DFT (r2SCAN) predicts that the Ge_Si–P_Si center in β-trisilicon tetranitride (P6_3/m, no. 176) (in the q = -1 charge state) has a Bader charge of N (one atom 3.3 Å from the defect's centre) of -2.32 e, a Bader charge of Si (mean over 4 atoms 3.5 Å from the defect's centre) of 3.10 e, a Bader charge of N (mean over 2 atoms 3.6 Å from the defect's centre, the lower in value of 2 sorts there) of -2.33 e, a Bader charge of N (one atom 3.6 Å from the defect's centre, the higher in value of 2 sorts there) of -2.12 e, a Bader charge of Si (one atom 3.8 Å from the defect's centre) of 3.10 e and a Bader charge of N (one atom 4.4 Å from the defect's centre) of -2.34 e.